LaZrHfOx glass (La:Zr:Hf = 80:13:7) by r2SCAN+rVV10 (remark: a learned potential made the glass; this method failed its lab check; its conductivities tend to be low) -> Allen–Feldman thermal conductivity κAF at T = 600 K 0.833 W m-1 K-1
amorphous Si78Zr22 oxynitride with 29% N by r2SCAN+rVV10 (remark: a learned potential made the glass; this method failed its lab check; its conductivities tend to be low) -> Allen–Feldman thermal conductivity κAF at T = 600 K 1.09 W m-1 K-1
amorphous Ge30P10Se60 by r2SCAN+rVV10 (remark: a learned potential made the glass; this method failed its lab check; its conductivities tend to be low) -> Allen–Feldman thermal conductivity κAF at T = 600 K 0.158 W m-1 K-1
Si0.55K0.23Mg0.22Ox glass by r2SCAN+rVV10 (remark: a learned potential made the glass; this method failed its lab check; its conductivities tend to be low) -> Allen–Feldman thermal conductivity κAF at T = 100 K 0.392 W m-1 K-1, Allen–Feldman thermal conductivity κAF at T = 150 K 0.531 W m-1 K-1, Allen–Feldman thermal conductivity κAF at T = 200 K 0.625 W m-1 K-1, Allen–Feldman thermal conductivity κAF at T = 250 K 0.691 W m-1 K-1, Allen–Feldman thermal conductivity κAF at T = 400 K 0.804 W m-1 K-1, Allen–Feldman thermal conductivity κAF at T = 500 K 0.844 W m-1 K-1